First-principles data

Crystal	Symmetry	System	Method	Remark	Result	expt.
monoclinic W2S3O3	C2/m	-	HSEsol	doubtful: the cell and its end members may not have kept one structure	excess enthalpy over a mechanical mixture of P4/nmm WO3 and P4/nmm WS3 39.30 meV/atom	-
Cs2TeO4	I4/mmm	-	HSE	-	E_form -1.3 eV per atom	-
tetragonal AgCuIn2S4	I-4	under 4 GPa	MS2	-	calculated lowest direct bandgap 0.470 eV	-
monoclinic Sr2Pb2Ge2Sb3As	Cm	-	GGA-PBEsol	-	shear modulus (VRH average) 24.26 GPa; modulus of elasticity (Hill average) 60.86 GPa; maximum zone-centre vibrational frequency of the computational cell 169.3 cm⁻¹; excess enthalpy over a mechanical mixture of Cm Sr2Ge4Sb3As and Cm Sr2Pb4Sb3As 24.50 meV/atom; VRH Poisson's ratio 0.255; polycrystalline longitudinal sound velocity 3.331 km s⁻¹	-
tetragonal Ta2Si	I4/mcm	-	RPA@r²SCAN	-	E_form -0.6 eV per atom	formation enthalpy = -30 kcal/mol (298 K)
cubic MgZrIrIn	F-43m	uniaxial [110] strain of -1.5%	TM	-	calculated bandgap 0.7 eV	-
tetragonal Zn4RhNi	I4/mmm	-	GGA-PBEsol	without LO-TO splitting	ω_max(Γ) 308 cm⁻¹	-
tetragonal BeCd4S5	I-4	-	GGA-PBEsol	-	incompressibility 67 GPa	-
monoclinic Cu2ZnIn2Se5	Cm	-	GGA-PBEsol	-	shear modulus (VRH average) 23.61 GPa; modulus of elasticity (Hill average) 62.98 GPa; maximum zone-centre vibrational frequency of the computational cell 229.6 cm⁻¹; VRH Poisson's ratio 0.334; polycrystalline longitudinal sound velocity 4.067 km s⁻¹; S-wave velocity of the polycrystalline material 2.033 km s⁻¹	-
monoclinic Rb2LaBiTe3S	Pm	-	r²SCAN	-	density 5.092 g/cm^3; average nearest-neighbor distance 3.122 Å; a-axis lattice constant 8.046 Å; lattice parameter b 4.524 Å; c-axis lattice parameter 8.792 Å; lattice parameter β (conventional cell) 107.9 degrees	-
chalcopyrite CuAlTe2	-	(100) plane strained biaxially by +3%	r²SCAN	-	E_strain 10.87 meV/atom; mean in-plane stress σ∥ (positive = tensile) 2.056 GPa	-
triclinic Cu4Zn2Sn2Se7S	P1	-	HSEsol	-	calculated lowest direct bandgap 0.664 eV	-